[transition-state theory on r2SCAN+rVV10] AlN(0001), with NH2 on three in four of the top Al atoms and NH3 on the rest, reaction Ru(tmm)(CO)3 → Ru(tmm)(CO)2* + CO (Ru(tmm)(CO)3 = tricarbonyl(trimethylenemethane)ruthenium), 1.00 nm² cell, gas at 10 Pa (remark: this method missed its lab check on sticking probabilities; the polar slab has an unscreened field; the saddle may be that of another motion): Arrhenius parameter Ea for the rate constant from the adsorbed state at 250 °C = 1.77 eV, log10 of the attempt frequency for reaction from the adsorbed state in s⁻¹ at 250 °C = 13.2, log10(k/s⁻¹) from the adsorbed state at 250 °C = -3.8, log10 of the rate constant of the reverse reaction in s⁻¹ at 250 °C = 5.1, decadic logarithm of the reaction probability per incident molecule at 250 °C = -16.8
[transition-state theory on optB88-vdW//r2SCAN+rVV10] model native oxide of Cu: Cu2O(100), bridging OH coverage 5.6 per nm², reaction O-H* + Mo(MeCp)(CO)2(NO) → O-Mo(CO)2(NO)* + MeCpH (Mo(MeCp)(CO)2(NO) = dicarbonyl(methylcyclopentadienyl)(nitrosyl)molybdenum), 1.43 nm² cell, gas at 10 Pa (remark: r2SCAN+rVV10 missed its lab check on sticking probabilities): Arrhenius parameter Ea for the rate constant from the adsorbed state at 250 °C = 1.13 eV, log10(k/s⁻¹) from the adsorbed state at 250 °C = 1.4, log10 of the rate constant of the reverse reaction in s⁻¹ at 250 °C = 9.5, decadic logarithm of the reaction probability per incident molecule at 250 °C = -8.5